Calculated properties

r²SCAN+rVV10 gives RbBaUS4 (space group I4mm) a U spin moment magnitude (with SOC) of 1.06 Bohr magnetons.
DFT (r2SCAN) gives Ta2CrCo3 (space group R-3m) a Cr spin moment magnitude (with SOC) of 1.62 Bohr magnetons, a Co spin moment magnitude (with SOC) of 1.41 Bohr magnetons and a total spin moment (SOC included) of 5.28 μB per formula unit.
DFT (r2SCAN) predicts that Ca2Ag2IrO6 (space group C2/m, No. 12) has an Ir spin moment magnitude (with SOC) of 1.02 Bohr magnetons.
DFT (r2SCAN) gives Zr3WFe8 (space group R3m, No. 160) a W spin moment magnitude (with SOC) of 0.21 Bohr magnetons and a total spin moment (SOC included) of 16.46 μB per formula unit.
DFT (r2SCAN) gives W4MoCr5 (space group P4/mmm, No. 123) a W spin moment magnitude (with SOC) of 0.10 Bohr magnetons, a Mo spin moment magnitude (with SOC) of 0.17 Bohr magnetons, a Cr spin moment magnitude (with SOC) of 0.23 Bohr magnetons and a total spin moment (SOC included) of 0.42 μB per formula unit.
DFT (r2SCAN) gives TiAu (space group P4/mmm, No. 123) a Ti spin moment magnitude (with SOC) of 0.79 Bohr magnetons.
r²SCAN+U gives LiPuVF6 (space group P-31c, No. 163) a Pu spin moment magnitude (with SOC) of 4.29 Bohr magnetons and a V spin moment magnitude (with SOC) of 2.25 Bohr magnetons.
DFT (r2SCAN) predicts that Tl3Cu2PdF9 (space group P-3m1) has a Cu spin moment magnitude (with SOC) of 0.67 Bohr magnetons and a Pd spin moment magnitude (with SOC) of 1.23 Bohr magnetons.
DFT (r2SCAN) gives Mn5Pd10In4Sb (space group R-3m, No. 166) a Mn spin moment magnitude (with SOC) of 4.22 Bohr magnetons and a total spin moment (SOC included) of 22.15 μB per formula unit.
DFT (r2SCAN) predicts that PuBe4H12 (space group Im-3, No. 204) has a Pu spin moment magnitude (with SOC) of 3.25 Bohr magnetons.
r²SCAN+U predicts that SrBi2FeO6 (space group R3, No. 146) has a Fe spin moment magnitude (with SOC) of 3.96 Bohr magnetons and a total spin moment (SOC included) of 4.01 μB per formula unit.
DFT (r2SCAN) predicts that Mo2NiIr (space group Pmm2, No. 25) has a Ni spin moment magnitude (with SOC) of 0.14 Bohr magnetons and a total spin moment (SOC included) of 0.13 μB per formula unit.
r²SCAN+U predicts that MgNiCm2O6 (space group R-3, No. 148) has a Cm-site μ_spin magnitude (incl. SO coupling) of 6.21 Bohr magnetons.
DFT (r2SCAN) predicts that ScNiRhAu (space group Pmmm, No. 47) has a Ni spin moment magnitude (with SOC) of 0.52 Bohr magnetons, a Rh spin moment magnitude (with SOC) of 0.22 Bohr magnetons and a total spin moment (SOC included) of 0.58 μB per formula unit.
r²SCAN+U predicts that Bi2Ga2Cr2O9 (space group Pbam, No. 55) has a Cr spin moment magnitude (with SOC) of 2.39 Bohr magnetons.
DFT (r2SCAN) gives Li2ScNpF8 (space group C2) a Np spin moment magnitude (with SOC) of 3.32 Bohr magnetons and a total spin moment (SOC included) of 3.88 μB per formula unit.
DFT (r2SCAN) predicts that MnPt15Cu4 (space group P4/mmm, No. 123) has a Mn spin moment magnitude (with SOC) of 4.04 Bohr magnetons.
DFT (r2SCAN) gives Ba3NpHf2O9 (space group P-3m1, No. 164) a Np spin moment magnitude (with SOC) of 2.42 Bohr magnetons.
DFT (r2SCAN) gives VPd5Pt4 (space group C2/m, No. 12) a V spin moment magnitude (with SOC) of 1.18 Bohr magnetons.
DFT (r2SCAN) gives aragonite-type AmBO3 an Am spin moment magnitude (with SOC) of 5.35 Bohr magnetons.
r²SCAN+rVV10 predicts that CmH2I (space group R-3m, No. 166) has a Cm-site μ_spin magnitude (incl. SO coupling) of 6.13 Bohr magnetons.
DFT (r2SCAN) gives Hf2TiBi2 (space group Cmc21, No. 36) a Ti spin moment magnitude (with SOC) of 0.13 Bohr magnetons and a total spin moment (SOC included) of 0.13 μB per formula unit.
r²SCAN+U predicts that BaCo2Sn2O7 (space group C2/m, No. 12) has a Co spin moment magnitude (with SOC) of 2.59 Bohr magnetons.
r²SCAN+rVV10 predicts that PuHCl4 (space group P-1, No. 2) has a Pu spin moment magnitude (with SOC) of 4.53 Bohr magnetons and a total spin moment (SOC included) of 4.85 μB per formula unit.
r²SCAN+U+rVV10 predicts that Tl2MoBr6 (space group I4/m, No. 87) has a Mo spin moment magnitude (with SOC) of 1.60 Bohr magnetons.
r²SCAN+rVV10 gives K3NpV2Se6 (space group C2/m, No. 12) a Np spin moment magnitude (with SOC) of 3.06 Bohr magnetons, a V spin moment magnitude (with SOC) of 2.19 Bohr magnetons and a total spin moment (SOC included) of 7.88 μB per formula unit.
r²SCAN+U+rVV10 predicts that Na2PbNiCl6 (space group R3, No. 146) has a Ni spin moment magnitude (with SOC) of 1.69 Bohr magnetons.
DFT (r2SCAN) gives Ce2TaIr4Si3 (space group P-4m2, No. 115) a Ce spin moment magnitude (with SOC) of 0.62 Bohr magnetons.
DFT (r2SCAN) predicts that Ca2PtRhO6 (space group C2/m, No. 12) has a Rh spin moment magnitude (with SOC) of 0.47 Bohr magnetons.
DFT (r2SCAN) gives V2Ni9Sb (space group P4/mmm, No. 123) a V spin moment magnitude (with SOC) of 0.60 Bohr magnetons.
DFT (r2SCAN) gives Zr2AuZn (space group I4/mmm) a Zr spin moment magnitude (with SOC) of 0.34 Bohr magnetons.
DFT (r2SCAN) predicts that Ti3PdPt2 (space group Cmmm, No. 65) has a Ti spin moment magnitude (with SOC) of 0.62 Bohr magnetons.